Simulation summary

[ωB97M-V/SMD//B3LYP-D4 with no outer waters] reaction [Ag(H₂O)₅]⁺ + SO₄²⁻ ⇌ [Ag(SO₄)(H₂O)₃]⁻ + 2 H₂O in aqueous solution, ligand, in any protonation state: sulfate (remark: this method missed its lab check; the method's mean absolute error on like measurements is 8.1 log units; a structure keeps a stray imaginary mode): log10 of the binding constant at 25 °C = 6.2, standard Gibbs energy of reaction at 25 °C = -35.6 kJ/mol